Within DFT (r2SCAN), substitutional Mg solute on the Ru site at a coherent (111) twin boundary in Ru (space group Fm-3m, No. 225) (remark: this method missed its lab check; the reference site may not be converged) is found to have a change in fault energy per 1% of sites, estimated for a dilute random solid solution of 2.7 mJ/m².